Calculated properties

compound & symmetry & system & experiment & theory & remark & result \\
\hline
SrBi2O6 & P-31m & - & - & r2SCAN+rVV10 & - & elastic stiffness c44 39.63 GPa; ν$_{VRH}$ 0.305; longitudinal acoustic velocity (polycrystalline average) 4.432 km s⁻¹; isotropic aggregate V$_{S}$ 2.347 km s⁻¹; elastic-constant Debye temperature T$_{D}$ 311.4 K \\
NiPt$_{2}$Fe & P4/mmm, No. 123 & - & - & r2SCAN meta-GGA & not the ground state & density of states within about 0.4 eV of the Fermi energy 0.585 states/eV per atom; near-E$_{F}$ spin polarization -50.68 %; maximum spin magnetic moment on a single atom 3.406 μB \\
silicon (Si) & - & (110) slab, slab thickness 17.4 Å, H-passivated & bulk Si (diamond, Fd-3m): band gap = 1.11 eV (298 K) & DFT-LDA & - & theoretical band gap 0.78 eV \\
InGaAsBi & R3m & (11-20) surface, 8.9 Å film & - & DFT (PBE) & - & EA 3.94 eV \\
antimony (Sb) & - & (0001) slab, roughly 15 Å in thickness, outermost Sb sites occupied by As & - & DFT-LDA & - & density of states within about 0.2 eV of the Fermi energy 0.161 states/eV per atom \\
NbTiSi$_{4}$ & F222, No. 22 & - & - & DFT (PBEsol) & - & cell length a 4.787 angstrom; b-axis lattice constant 8.260 angstrom; unit-cell edge length c 8.579 angstrom; ρ 4.957 g/cm³; mean distance to the closest neighbouring atom 2.536 angstrom; avg. distance from Nb to its 10 NNs 2.685 angstrom \\
ordered PtGe$_{0.5}$Si$_{0.5}$ & P2$_{1}$/m, No. 11 & (010) slab, 3.6 Å thick layer & - & DFT (PBE) & - & density of states within about 0.2 eV of the Fermi energy 0.598 states/eV per atom \\
In$_{2}$Cu$_{3}$ScO$_{6}$ & C2/m, No. 12 & (010) slab, 14.8 Å thick layer & - & HSE06 hybrid DFT & - & theoretical minimum vertical band gap 1.733 eV \\
beta-silicon nitride & P6$_{3}$/m, No. 176 & neutral $\mathrm{V_{N}}$ (site 1 of 2), supercell size: 28 atoms, chemical potential limit: Si-rich & - & SevenNet-l3i5 (machine-learned potential) & - & energy of formation 3.31 eV \\
ordered Na$_{0.5}$Li$_{0.5}$NbO$_{3}$ & R3, No. 146 & - & - & DFT (PBE) & - & theoretical band gap 3.19 eV \\
TiPdGe & P-62m & (10-10) surface, 13.2 Å film & - & DFT (PBEsol) & - & mean distance to the closest neighbouring atom 2.534 angstrom; separation of the film's two opposite outermost atomic planes 11.82 angstrom; min. internuclear distance 2.433 angstrom \\
PbSi$_{3}$C$_{4}$ & P3m1, No. 156 & - & - & DFT (PBEsol) & - & cell length a 3.228 angstrom; unit-cell edge length c 10.72 angstrom; ρ 5.832 g/cm³; mean distance to the closest neighbouring atom 1.913 angstrom; min. internuclear distance 1.829 angstrom \\